Cd8SeTe7 (space group No. 25); HSE06; atomic volume: 34.5 Å³/atom
MoNi5Si6 (space group No. 99); HSE06; density of states within about 0.4 eV of the Fermi energy: 0.251 states/eV per atom
Nb3W6Ta2Mo (space group No. 71), at a pressure of 3 GPa; HSE06; atomic volume: 16.3 Å³/atom
stannite Cu2CdSiTe4 (space group No. 121), biaxial ε_∥ = -3%, (100) plane; PBEsol; calculated energy band gap: 0.33 eV
UNi2B2C (space group I4/mmm); LDA; density of states within about 0.4 eV of the Fermi energy: 1.071 states/eV per atom; largest on-site spin moment: 0.767 Bohr magnetons
beta-HgS (space group F-43m), +3.6% uniaxial strain along [110]; HLE16; threshold energy for strong absorption (10 per micrometer): 2.010 eV; R(589 nm): 22.95 %; index of refraction at 589 nm: 2.731; extinction coefficient at 589 nm: 0.507; index of refraction at 193 nm: 1.544; extinction coefficient at 193 nm: 0.045 [lab value: unstrained HgS (F-43m): refractive index 3.37 (at 589 nm, 4-coordinate polymorph)]
Ba4SiGe3 (space group No. 8), uniaxial strain ε = +1.6% along [010]; rMS-RPBEl; density of states within about 0.2 eV of the Fermi energy: 0.275 states/eV per atom
Fr2NiH4 (space group I4/mmm); HSE06; calculated energy band gap: 2.51 eV